Simulation summary

compound & symmetry & system & theory & result \\
\hline
orthorhombic Fe₃PdNi₄ intermetallic & No. 51 & Ru-on-Fe substitution (RuFe) (site 3 of 3), 1 out of 12 & EV93 & density of states within about 0.4 eV of the Fermi level 0.830 states/eV per atom; spin polarisation near the Fermi level -51.73 %; net spin moment of the cell 44.14 μB; largest spin moment on one atom 2.942 μB \\
orthorhombic SrPdAuGa₂ intermetallic & No. 67 & neutral missing Pd atom (VPd), periodic cell with 30 atoms & r2SCAN & density of states within about 0.4 eV of the Fermi level 0.440 states/eV per atom \\
rhombohedral Mg₃Zr₂ intermetallic & No. 166 & - & HSE06 & density of states within about 0.4 eV of the Fermi level 0.522 states/eV per atom \\
orthorhombic NbW₂Rh₃Al₆ intermetallic & No. 65 & - & r2SCAN & density of states within about 0.4 eV of the Fermi level 0.462 states/eV per atom; shear modulus (Hill average) 77.14 GPa; Young's modulus (Hill average) 203.8 GPa; energy of mixing from NbRhAl2 and WRhAl2 in the P4/mmm structure -6.445 meV/atom; Poisson's ratio (Hill average) 0.321; longitudinal speed of sound in a polycrystal 5.738 km/s \\